First-principles data

Crystal & Case & Method & Remark & Result \\
\hline
gas-phase oxidative addition Mo(EtCp)2 + H2O → MoH(EtCp)2(OH) & - & ωB97M-V//ωB97X-D3(BJ) & this method missed its lab check on activation energies & activation enthalpy at 298 K (from separated reactants, singlet path) 58.6 kJ/mol \\
gas-phase formation of NbH$_2$F$_3$ and HF from NbHF$_4$ and H$_2$ by protonolysis & - & CCSD(T)//ωB97X-D3(BJ) & the same calculation in ωB97M-V missed its lab check on activation energies; the saddle lies below the separated products; its basis overbinds saddles with such heavy atoms, so the barrier is probably too low & activation enthalpy at 298 K (from separated reactants, singlet path) 147.0 kJ/mol \\
gas-phase protolysis Pt(MeCp)(CH3)F2 + HF → Pt(MeCp)F3 + CH4 & - & PBE0-D3(BJ)//ωB97X-D3(BJ) & the same calculation in ωB97M-V missed its lab check on activation energies & activation enthalpy at 298 K (from separated reactants, singlet path) 148.4 kJ/mol \\
the gas-phase abstraction Ir(Me-amd)(CO)2 + NH2 → Ir(CH3NC(CH2)NCH3)(CO)2 + NH3 & Me-amd: N,N'-dimethylacetamidinate & PBE0-D3(BJ)//ωB97X-D3(BJ) & the same calculation in ωB97M-V missed its lab check on activation energies & activation enthalpy at 298 K (from separated reactants, doublet path) 11.5 kJ/mol \\
gas-phase protolysis Pt(CH3O)(CH3)2Cp + CH3OH → Pt(CH3O)2(CH3)Cp + CH4 & - & PW6B95-D3(BJ)//ωB97X-D3(BJ) & the same calculation in ωB97M-V missed its lab check on activation energies; part of the path wasn't followed, so the barrier may be higher & activation enthalpy at 298 K (from separated reactants, singlet path) 162.1 kJ/mol \\
gas-phase silylation TaH3Cp2 + Si2H6 → TaH2(SiH3)Cp2 + SiH4 & - & r2SCAN-D4//ωB97X-D3(BJ) & not checked against measurements & activation enthalpy at 298 K (from separated reactants, singlet path) 173.5 kJ/mol \\
the gas-phase reaction CoF2 + H2 → CoHF + HF & - & CCSD(T)//PBE0-D3(BJ) & not checked against measurements; the saddle lies below the separated products; the program warned about an electronic state; oxidative addition wasn't searched & activation enthalpy at 298 K (one step, from separated reactants) 94.9 kJ/mol \\
MoF$_6$ + In(CH$_3$)$_3$ → Mo(CH$_3$)F$_5$ + In(CH$_3$)$_2$F (gas-phase ligand exchange) & - & ωB97M-V//ωB97X-D3(BJ) (ωB97X-V for some structures) & not checked against measurements & activation enthalpy at 298 K (from separated reactants, singlet path) 31.1 kJ/mol \\
gas-phase abstraction Co(EtCp)2 + CH3 → Co(cyclo[C(CHCH3)CHCHCHCH])(EtCp) + CH4 & - & PW6B95-D3(BJ)//ωB97X-D3(BJ) & the same calculation in ωB97M-V missed its lab check on activation energies & activation enthalpy at 298 K (from separated reactants, triplet path) 19.7 kJ/mol \\
MoO$_2$Cl$_2$ + Ga(CH$_3$)$_3$ → MoO$_2$(CH$_3$)Cl + Ga(CH$_3$)$_2$Cl (gas-phase ligand exchange) & - & PW6B95-D3(BJ)//ωB97X-D3(BJ) & not checked against measurements & activation enthalpy at 298 K (from separated reactants, singlet path) -6.6 kJ/mol \\
Ti(CH$_3$)Cl$_3$ + Zn(C$_2$H$_5$)$_2$ → Ti(C$_2$H$_5$)Cl$_3$ + Zn(C$_2$H$_5$)(CH$_3$) (gas-phase ligand exchange) & - & PW6B95-D3(BJ)//ωB97X-D3(BJ) & not checked against measurements; a lower saddle may exist & activation enthalpy at 298 K (from separated reactants, singlet path) 10.1 kJ/mol \\
gas-phase NH$_3$ activation by IrH(PF$_3$)$_3$ through oxidative addition to yield IrH$_2$(NH$_2$)(PF$_3$)$_3$ & - & r2SCAN-D4//ωB97X-D3(BJ) & the same calculation in ωB97M-V missed its lab check on activation energies; the saddle lies below the product; strong spin-orbit coupling is left out & activation enthalpy at 298 K (from separated reactants, singlet path) 72.1 kJ/mol \\
the gas-phase ligand exchange SiH(OCH3)3 + AlH3 → SiH2(OCH3)2 + AlH2(CH3O) & - & CCSD(T)//ωB97X-D3(BJ) & not checked against measurements; the saddle lies below the separated products & activation enthalpy at 298 K (from separated reactants, singlet path) -38.4 kJ/mol \\
vapor-phase SiHCl insertion into a bond of SiCl(CH$_3$)$_3$ producing CH$_3$Si(CH$_3$)$_2$SiHCl$_2$ & - & PW6B95-D3(BJ)//ωB97X-D3(BJ) & the same calculation in ωB97M-V missed its lab check on activation energies & activation enthalpy at 298 K (from separated reactants, singlet path) 4.0 kJ/mol \\
the gas-phase abstraction Sc(Me-amd)3 + OH → Sc(CH3NC(CH2)NCH3)(Me-amd)2 + H2O & Me-amd: N,N'-dimethylacetamidinate & PBE0-D3(BJ)//ωB97X-D3(BJ) & the same calculation in ωB97M-V missed its lab check on activation energies & activation enthalpy at 298 K (from separated reactants, doublet path) -32.6 kJ/mol \\
the gas-phase oxidative addition Rh(EtCp)(CO) + CH3CH2I → Rh(C2H5)(EtCp)I(CO) & - & PW6B95-D3(BJ)//ωB97X-D3(BJ) & the same calculation in ωB97M-V missed its lab check on activation energies; backside and radical paths weren't searched & activation enthalpy at 298 K (from separated reactants, singlet path) -23.7 kJ/mol \\
SiCl(CH$_2$)(CH$_3$)$_2$ + OH abstraction channel of the gas-phase O + SiCl(CH$_3$)$_3$ reaction & - & PW6B95-D3(BJ)//ωB97X-D3(BJ) & the same calculation in ωB97M-V missed its lab check on activation energies & activation enthalpy at 298 K (from separated reactants, triplet path) 10.5 kJ/mol \\
the gas-phase protolysis CoCl2 + HCOOH → Co(HCOO)Cl + HCl & - & r2SCAN-D4//ωB97X-D3(BJ) & the same calculation in ωB97M-V missed its lab check on activation energies; the saddle lies below the separated products & activation enthalpy at 298 K (from separated reactants, quartet path) -31.4 kJ/mol \\
the gas-phase protolysis NiCp2 + HBr → NiCpBr + CpH & - & r2SCAN-D4//ωB97X-D3(BJ) & the same calculation in ωB97M-V missed its lab check on activation energies; part of the path wasn't followed, so the barrier may be higher & activation enthalpy at 298 K (from separated reactants, triplet path) 45.7 kJ/mol \\
gas-phase ligand exchange Cu(P(CH3)3)(acac) + SiH2Cl2 → Cu(P(CH3)3)Cl + SiH2ClOC(CH3)(CHC(CH3)(O)) & acac: acetylacetonate & ωB97M-V//ωB97X-D3(BJ) & not checked against measurements & activation enthalpy at 298 K (from separated reactants, singlet path) 2.8 kJ/mol \\
gas-phase formation of Si(NH$_2$)$_4$ and HF from SiF(NH$_2$)$_3$ and NH$_3$ by protonolysis & - & ωB97M-V//ωB97X-D3(BJ) & this method missed its lab check on activation energies; the saddle lies below the separated products; part of the path wasn't followed, so the barrier may be higher & activation enthalpy at 298 K (from separated reactants, singlet path) 91.9 kJ/mol \\
AlHCl$_2$ + SiH$_4$ → AlH$_2$Cl + SiH$_3$Cl (gas-phase ligand exchange) & - & PBE0-D3(BJ)//ωB97X-D3(BJ) & not checked against measurements; the saddle lies below the separated products & activation enthalpy at 298 K (from separated reactants, singlet path) 63.5 kJ/mol \\
formation of PtCl(CO)2 and GeH3Cl from PtCl2(CO)2 and GeH3 via gas-phase abstraction & - & PW6B95-D3(BJ)//ωB97X-D3(BJ) & the same calculation in ωB97M-V missed its lab check on activation energies; strong spin-orbit coupling is left out & activation enthalpy at 298 K (from separated reactants, doublet path) -38.5 kJ/mol \\
vapor-phase GeH$_2$ insertion into a bond of SiCl(CH$_3$)$_3$ producing CH$_3$GeH$_2$SiCl(CH$_3$)CH$_3$ & - & r2SCAN-D4//ωB97X-D3(BJ) & the same calculation in ωB97M-V missed its lab check on activation energies & activation enthalpy at 298 K (from separated reactants, singlet path) 51.4 kJ/mol \\